Formula & Theory & Result \\
\hline
orthorhombic SrH$_2$(100)/cubic ZnS(110) interface & r2SCAN+rVV10 & work of separation 1.03 J/m2; shortest distance across the interface 1.62 Å; dipole-induced potential shift at the interface -1.59 eV \\
Hg$_{0.125}$Zn$_{0.875}$S$_{0.375}$Te$_{0.625}$/ZnMgSe (Zn fraction 0.9375) heterostructure, strained to GaAs (001) & HSE06 + spin-orbit coupling & conduction band offset (second layer relative to the first layer) 0.00732 eV; valence band offset (first layer relative to the second layer) 0.935 eV; computed band gap E$_g$ of the first layer 1.43 eV; computed band gap E$_g$ of the second layer 2.37 eV \\